{"formula": "Tl3VO4", "sg": "Imm2, orthorhombic", "xc": "r²SCAN+rVV10", "electron effective mass [m₀]": 0.86}
{"formula": "beta-As2Te3", "sg": "R-3m", "xc": "r²SCAN+D4", "electron effective mass [m₀]": 0.09, "experiment": "As2Te3 (C2/m): electron mass 0.36 m_e (300 K)"}